DFT results

Q: What does PBE give for a 2D slab of ordered Sb₂Se₁.₅Te₁.₅ (+0.75% uniaxial strain along the shortest lattice vector)?
A: The E(ε) − E(0) is 0.315 meV per atom and the σ2D (uniaxial, tensile positive) is 0.457 N/m.

Q: What does PBEsol+D3 give for Cu₃In₂AlO₆ in C2/m (+3% uniaxial strain parallel to [001])?
A: The E(ε) − E(0) is 2.117 meV per atom and the uniaxial stress σ (positive in tension) is 1.862 GPa.

Task: estimate the PBEsol result for chalcopyrite AgGaSe₂ (+3% equibiaxial strain in (001)).
Answer: E(ε) − E(0) 6.992 meV per atom and mean biaxial stress (tension positive) 1.526 GPa

Task: estimate the PBEsol result for Sr2HfTiO6 in I4/m (-1.5% biaxial strain in the (001) plane, other dimensions held) (remark: doubtful).
Answer: E(ε) − E(0) 7.355 meV per atom

Task: estimate the PBEsol result for ordered CoGe₀.₂₅Si₀.₇₅ in P2₁ (+1% uniaxial strain parallel to [001]).
Answer: E(ε) − E(0) 0.952 meV per atom and uniaxial stress σ (positive in tension) 2.884 GPa

Q: What does PET-OMAD-S (machine-learned potential) give for AuSn₈Sb in C222 (+1.5% equibiaxial strain in (001))?
A: The E(ε) − E(0) is 1.928 meV per atom and the mean biaxial stress (tension positive) is 0.745 GPa.

Q: What does PBE give for YScN2 in P4/mmm (-1.5% uniaxial strain along [100])?
A: The E(ε) − E(0) is 3.055 meV per atom and the uniaxial stress σ (positive in tension) is -4.944 GPa.

Q: What does PBE+D3(BJ) give for WSSe in P-6m2 (-0.8% biaxial strain in the (0001) plane)?
A: The E(ε) − E(0) is 2.299 meV per atom and the mean biaxial stress (tension positive) is -2.272 GPa.